Within r²SCAN+rVV10, C$_{8}$H$_{9}$F$_{8}$N$_{4}$NiSb in P4/nmm is found to have a bulk modulus K of 43 GPa. Sr$_{2}$MgP$_{2}$ in Ibam was studied in r²SCAN+rVV10, where its bulk modulus K equals 51 GPa. Within DFT-r2SCAN, TiV$_{3}$Ge$_{2}$C$_{2}$ in P3m1 is found to have a bulk modulus K of 188 GPa. Within DFT-r2SCAN, Na$_{2}$Dy$_{2}$B$_{2}$TeO$_{10}$ in P2$_{1}$/c is found to have a bulk modulus K of 110 GPa. Within DFT-r2SCAN, CeTm$_{3}$S$_{6}$ in P2$_{1}$/m is found to have a bulk modulus K of 79 GPa. Within DFT-r2SCAN, Ni$_{2}$Cu in I4/mmm is found to have a bulk modulus K of 198 GPa. La$_{2}$OS$_{2}$ in Pnma was studied in DFT-r2SCAN, where its bulk modulus K equals 64 GPa. C$_{13}$H$_{9}$ClOS in P2$_{1}$ was studied in r²SCAN+rVV10, where its bulk modulus K equals 12 GPa. D0a TaNi$_{3}$ was studied in DFT-r2SCAN, where its bulk modulus K equals 244 GPa. Within r²SCAN+rVV10, C$_{12}$H$_{16}$Cl$_{2}$N$_{2}$Si in P$\bar{1}$ is found to have a bulk modulus K of 13 GPa. Within DFT-r2SCAN, CaYIn in P6$_{3}$/mmc is found to have a bulk modulus K of 45 GPa. Within DFT-r2SCAN, Sc$_{6}$Al$_{2}$C in Fm$\bar{3}$m is found to have a bulk modulus K of 78 GPa.